DFT results

1. anatase titanium dioxide (#141), ε_biax = -0.75% in the (001) plane: GFN1-xTB (tight binding) energy relative to the unstrained cell 0.774 meV/atom, mean in-plane stress, positive in tension -1.620 GPa
2. ordered Hf₀.₂₅Zr₀.₇₅O₂ (#115), ε_biax = -1.5% in the (001) plane: PET-OMat-S (machine-learned potential) energy relative to the unstrained cell 8.933 meV/atom, mean in-plane stress, positive in tension -8.454 GPa
3. cubic perovskite HgCsF₃ (#221), biaxially strained by +2% in the (001) plane, cell otherwise fixed: PBE+D3(BJ) energy relative to the unstrained cell 6.965 meV/atom, mean in-plane stress, positive in tension 2.698 GPa
4. ordered GaTe₀.₂₅Se₀.₇₅ (#156), ε_biax = -2% in the (0001) plane: PBE+D3(BJ) energy relative to the unstrained cell 6.974 meV/atom, mean in-plane stress, positive in tension -2.237 GPa
5. orthorhombic barium iodide (#62), uniaxial strain ∥ [100]: +1.5%: PBE energy relative to the unstrained cell 0.595 meV/atom, uniaxial stress, positive in tension 0.289 GPa
6. FeGeSi (#65), ε_biax = -1% in the (001) plane: PET-OMat-S (machine-learned potential) energy relative to the unstrained cell 2.916 meV/atom, mean in-plane stress, positive in tension -3.432 GPa
7. vacancy-ordered double perovskite rubidium hexabromostannate (#225), ε_biax = +3% in the (110) plane: PET-OMat-S+D3(BJ) (machine-learned potential) energy relative to the unstrained cell 4.719 meV/atom, mean in-plane stress, positive in tension 0.696 GPa
8. GeSiN2O (Cm), -3.6% biaxial strain in the (001) plane: PET-MAD-S 1.6 (machine-learned potential) energy relative to the unstrained cell 30.89 meV/atom, mean in-plane stress, positive in tension -11.11 GPa
9. Ni₂AuCoSi₄ (#6), ε_biax = -1% in the (001) plane: GFN1-xTB (tight binding) (remark: doubtful: it relaxed to a cell whose proportions differ from the given one's by over 8%) energy relative to the unstrained cell 1.059 meV/atom, mean in-plane stress, positive in tension -1.195 GPa
10. HgZnSeTe (#25), biaxially strained by +4.5% in the (001) plane, cell otherwise fixed: Stillinger-Weber (force field) energy relative to the unstrained cell 38.37 meV/atom, mean in-plane stress, positive in tension 4.527 GPa
11. PdNiSi (P-62m), +4.5% uniaxial strain along [0001]: PBEsol (remark: doubtful) energy relative to the unstrained cell 5.841 meV/atom
12. TiHf₂Se₆, sheet, uniaxially strained by +2% along a shortest lattice vector: r²SCAN energy relative to the unstrained cell 3.313 meV/atom, uniaxial stress, positive in tension 1.385 N/m